DFT results

formula & space group & system & method & remark & result \\
\hline
Au3Cu & P4/mmm & (110) surface, 8.1 Å film & PBEsol & - & surface energy 1.32 J/m² \\
(111)-oriented cerium trialuminide surface & Pm-3m & 14.9 Å film & PBEsol & doubtful & density of states within about 0.2 eV of the Fermi level 1.593 states/eV per atom \\
(10-10)-oriented MgSn2Br6 surface & P-31m & 18.2 Å film & vdW-DF-C09 & - & electron affinity 3.75 eV \\
In2SbAs & P-4m2 & - & PW91 & - & energy of mixing from InSb and InAs in the F-43m structure 20.77 meV/atom \\
Janus PtSSe & - & sheet, 2 layers & r2SCAN & doubtful & ionization potential 5.95 eV \\
RuFeCl6 & P-31m & neutral hydrogen interstitial (H_i), 24-atom cell, from the pure elements & SevenNet-l3i5 (machine-learned potential) & doubtful: it includes the strain energy of another functional's geometry & formation energy 0.41 eV \\
ordered NaTa0.5Nb0.5O3 & P4/m & - & PBEsol & - & mean electron effective mass 0.41 electron masses \\
monoclinic potassium trifluorochromate(II) & - & - & HSE06 & - & net magnetic moment 0.80 μB per atom \\
Mo2Fe & Fmmm & (001) surface, 12.9 Å film & PBE & - & work function 4.91 eV \\
ordered Hf0.5Ti0.5Si & Pmc2_1 & - & PBEsol & - & formation energy -0.85 eV per atom \\
La4Mn3FeSi4 & I-42m & - & PBE & doubtful: it includes the strain energy of another functional's geometry & energy of mixing from LaFeSi and LaMnSi in the P4/nmm structure 9.291 meV/atom \\
BiIr2NbS8 & - & neutral iridium vacancy (V_Ir) (site 2 of 2) in a sheet, 36-atom cell, from the pure elements & LDA & doubtful: it includes the strain energy of another functional's geometry & formation energy 4.08 eV \\
(100)-oriented Rh3Te2 surface & Cmcm & 5.5 Å film & PBEsol & - & surface energy 1.06 J/m² \\
YInAl2O6 & R32 & - & PBE & - & hole mass (harmonic mean over directions) 0.766 m_e \\
CdSiCTe & R3m & cadmium-site aluminum (Al_Cd), 1 in 7 & LDA & - & density of states within about 0.4 eV of the Fermi level 0.185 states/eV per atom \\
LiMgPtSn & F-43m & magnesium-site titanium (Ti_Mg), 1 in 8 & r2SCAN & - & lattice constant a 6.423 Å; mean distance from the doped site to its 8 nearest neighbours 2.739 Å; change in volume per atom -0.450 % \\